First-principles data

Sr2PbTi3O9 (space group P4/mmm), at 8 GPa | r2SCAN meta-GGA | length of lattice vector a: 3.871 Å | length of lattice vector c: 11.62 Å | density: 6.390 g/cm³ | mean nearest-neighbour distance: 2.092 Å | shortest Ti–neighbor distance in the first coordination shell: 1.928 Å | first-shell Ti bond distance (max.): 1.953 Å
TaAuLiCl6 (space group R3), at p = 0.5 GPa | rev-vdW-DF2 | length of lattice vector a: 6.384 Å | length of lattice vector c: 17.21 Å | density: 4.901 g/cm³ | mean nearest-neighbour distance: 2.424 Å | shortest Cl–neighbor distance in the first coordination shell: 2.378 Å | first-shell Cl bond distance (max.): 2.617 Å